According to r²SCAN, WZn₁₅Sn₁₆As₂₄N₈ (P1) has a volume per atom of 21.8 Å^3/atom.

At the r²SCAN+rVV10 level, Ca₂Bi₁₀O₁₇ (calcium bismuth oxide) (P1) shows a volume per atom of 16.7 Å^3/atom.

According to the study of doping limits (r²SCAN, against HSE06's band edges), zinc-blende BeS (F-43m) has an n-type Fermi-level pinning position below the conduction band edge of 0.09 eV.

At the r²SCAN level, S at an interstitial site (Sᵢ) in Hf₅O₂N₅ (C2/m) shows an E_bind (single S interstitial) of -4.06 eV, a partial atomic volume of a single added S atom of 17.5 Å3 and a net cell magnetic moment change ΔM for one added S atom of 0.00 μ_B.